Computed values

Calculations on BaAgBi₂ in P4/nmm with r²SCAN+rVV10 yield a reflectance at a wavelength of 450 nm of 33 %, a reflectance at a wavelength of 550 nm of 17 %, a reflectance at a wavelength of 633 nm of 50 % and a reflectance at a wavelength of 650 nm of 56 %.

With r²SCAN, we obtain for YTiGe₃ in P6₃/mmc a reflectance at a wavelength of 450 nm of 54 %, a reflectance at a wavelength of 550 nm of 50 %, a reflectance at a wavelength of 633 nm of 49 % and a reflectance at a wavelength of 650 nm of 50 %.

With r²SCAN, we obtain for La2Ir2Ga in C2/c a reflectance at a wavelength of 450 nm of 48 %, a reflectance at a wavelength of 550 nm of 47 %, a reflectance at a wavelength of 633 nm of 51 % and a reflectance at a wavelength of 650 nm of 53 %.

Calculations on Ca₂Au₅Zn₄ in Immm with r²SCAN yield a reflectance at a wavelength of 450 nm of 61 %, a reflectance at a wavelength of 550 nm of 65 %, a reflectance at a wavelength of 633 nm of 71 % and a reflectance at a wavelength of 650 nm of 72 %.

With r²SCAN+rVV10, we obtain for CaLa6Te8 in Fm-3m a reflectance at a wavelength of 450 nm of 26 %, a reflectance at a wavelength of 550 nm of 15 %, a reflectance at a wavelength of 633 nm of 15 % and a reflectance at a wavelength of 650 nm of 16 %.

Calculations on Y₃PtIn₃Si₂ in P-62m with r²SCAN yield a reflectance at a wavelength of 450 nm of 55 %, a reflectance at a wavelength of 550 nm of 52 %, a reflectance at a wavelength of 633 nm of 49 % and a reflectance at a wavelength of 650 nm of 50 %.

With r²SCAN, we obtain for TbPdGa2 in Cmcm a reflectance at a wavelength of 450 nm of 48 %, a reflectance at a wavelength of 550 nm of 52 %, a reflectance at a wavelength of 633 nm of 53 % and a reflectance at a wavelength of 650 nm of 53 %.

With r²SCAN, we obtain for VMo in Imma a reflectance at a wavelength of 450 nm of 58 %, a reflectance at a wavelength of 550 nm of 61 %, a reflectance at a wavelength of 633 nm of 60 % and a reflectance at a wavelength of 650 nm of 61 %.

With r²SCAN, we obtain for CaCu4Ga6 in P-6m2 a reflectance at a wavelength of 450 nm of 71 %, a reflectance at a wavelength of 550 nm of 69 %, a reflectance at a wavelength of 633 nm of 73 % and a reflectance at a wavelength of 650 nm of 73 %.

Calculations on Cu₃Ag in P2₁/m with r²SCAN yield a reflectance at a wavelength of 450 nm of 56 %, a reflectance at a wavelength of 550 nm of 67 %, a reflectance at a wavelength of 633 nm of 76 % and a reflectance at a wavelength of 650 nm of 79 %.

Calculations on NiGe2P3 in Imm2 with r²SCAN yield a reflectance at a wavelength of 450 nm of 46 %, a reflectance at a wavelength of 550 nm of 43 %, a reflectance at a wavelength of 633 nm of 39 % and a reflectance at a wavelength of 650 nm of 39 %.

With r²SCAN, we obtain for Hf₃TaRh₂ in P4/mmm a reflectance at a wavelength of 450 nm of 42 %, a reflectance at a wavelength of 550 nm of 52 %, a reflectance at a wavelength of 633 nm of 64 % and a reflectance at a wavelength of 650 nm of 66 %.

With r²SCAN, we obtain for MnCu₃ in I4/mmm a reflectance at a wavelength of 450 nm of 48 %, a reflectance at a wavelength of 550 nm of 48 %, a reflectance at a wavelength of 633 nm of 53 % and a reflectance at a wavelength of 650 nm of 54 %.

Calculations on MgRu₆Si₅ in Immm with r²SCAN yield a reflectance at a wavelength of 450 nm of 42 %, a reflectance at a wavelength of 550 nm of 38 %, a reflectance at a wavelength of 633 nm of 32 % and a reflectance at a wavelength of 650 nm of 31 %.

Calculations on Au₅In₂Al in Cm with r²SCAN yield a reflectance at a wavelength of 450 nm of 68 %, a reflectance at a wavelength of 550 nm of 74 %, a reflectance at a wavelength of 633 nm of 74 % and a reflectance at a wavelength of 650 nm of 74 %.

Calculations on HfZrZn in I4mm with r²SCAN yield a reflectance at a wavelength of 450 nm of 53 %, a reflectance at a wavelength of 550 nm of 53 %, a reflectance at a wavelength of 633 nm of 56 % and a reflectance at a wavelength of 650 nm of 55 %.

Calculations on Au₇In₂Ge₂ in C2/m with r²SCAN yield a reflectance at a wavelength of 450 nm of 71 %, a reflectance at a wavelength of 550 nm of 74 %, a reflectance at a wavelength of 633 nm of 73 % and a reflectance at a wavelength of 650 nm of 72 %.

With r²SCAN, we obtain for Zr₄MnCu₃ in P4/mmm a reflectance at a wavelength of 450 nm of 41 %, a reflectance at a wavelength of 550 nm of 47 %, a reflectance at a wavelength of 633 nm of 51 % and a reflectance at a wavelength of 650 nm of 52 %.

Calculations on polydymite (trinickel tetrasulfide) with r²SCAN yield a reflectance at a wavelength of 450 nm of 49 %, a reflectance at a wavelength of 550 nm of 56 %, a reflectance at a wavelength of 633 nm of 59 % and a reflectance at a wavelength of 650 nm of 59 %.

Calculations on VRhB₃ in Cmcm with r²SCAN yield a reflectance at a wavelength of 450 nm of 54 %, a reflectance at a wavelength of 550 nm of 52 %, a reflectance at a wavelength of 633 nm of 54 % and a reflectance at a wavelength of 650 nm of 54 %.

With r²SCAN+U, we obtain for NiRhO4 in I41md a reflectance at a wavelength of 450 nm of 23 %, a reflectance at a wavelength of 550 nm of 38 %, a reflectance at a wavelength of 633 nm of 43 % and a reflectance at a wavelength of 650 nm of 43 %.

Calculations on BaZnAl in Cmcm with r²SCAN+rVV10 yield a reflectance at a wavelength of 450 nm of 49 %, a reflectance at a wavelength of 550 nm of 50 %, a reflectance at a wavelength of 633 nm of 55 % and a reflectance at a wavelength of 650 nm of 55 %.

Calculations on Mg5In4 in P63/mcm with r²SCAN yield a reflectance at a wavelength of 450 nm of 86 %, a reflectance at a wavelength of 550 nm of 87 %, a reflectance at a wavelength of 633 nm of 87 % and a reflectance at a wavelength of 650 nm of 88 %.

With r²SCAN, we obtain for Hf₂CoZn in P4/mmm a reflectance at a wavelength of 450 nm of 49 %, a reflectance at a wavelength of 550 nm of 48 %, a reflectance at a wavelength of 633 nm of 53 % and a reflectance at a wavelength of 650 nm of 54 %.

With r²SCAN, we obtain for FeCoAlGe in F-43m a reflectance at a wavelength of 450 nm of 45 %, a reflectance at a wavelength of 550 nm of 49 %, a reflectance at a wavelength of 633 nm of 54 % and a reflectance at a wavelength of 650 nm of 54 %.

With r²SCAN, we obtain for Sr₂Ca₂Pd₃ in C2/m a reflectance at a wavelength of 450 nm of 39 %, a reflectance at a wavelength of 550 nm of 47 %, a reflectance at a wavelength of 633 nm of 55 % and a reflectance at a wavelength of 650 nm of 56 %.

With r²SCAN, we obtain for Zr₂AlC in R-3m a reflectance at a wavelength of 450 nm of 47 %, a reflectance at a wavelength of 550 nm of 48 %, a reflectance at a wavelength of 633 nm of 50 % and a reflectance at a wavelength of 650 nm of 50 %.

With r²SCAN, we obtain for Ta₁₄NbRu in Cmmm a reflectance at a wavelength of 450 nm of 50 %, a reflectance at a wavelength of 550 nm of 51 %, a reflectance at a wavelength of 633 nm of 54 % and a reflectance at a wavelength of 650 nm of 56 %.

With r²SCAN+rVV10, we obtain for La₂Ge₂Se in R-3m a reflectance at a wavelength of 450 nm of 36 %, a reflectance at a wavelength of 550 nm of 46 %, a reflectance at a wavelength of 633 nm of 62 % and a reflectance at a wavelength of 650 nm of 62 %.

Calculations on Sc₆PtSb₂ in P-62m with r²SCAN yield a reflectance at a wavelength of 450 nm of 36 %, a reflectance at a wavelength of 550 nm of 38 %, a reflectance at a wavelength of 633 nm of 45 % and a reflectance at a wavelength of 650 nm of 47 %.

With r²SCAN, we obtain for MgNb₃S₆ in P6₃22 a reflectance at a wavelength of 450 nm of 38 %, a reflectance at a wavelength of 550 nm of 36 %, a reflectance at a wavelength of 633 nm of 33 % and a reflectance at a wavelength of 650 nm of 32 %.

With r²SCAN, we obtain for Ba4PtGa4 in P42/nmc a reflectance at a wavelength of 450 nm of 53 %, a reflectance at a wavelength of 550 nm of 53 %, a reflectance at a wavelength of 633 nm of 51 % and a reflectance at a wavelength of 650 nm of 51 %.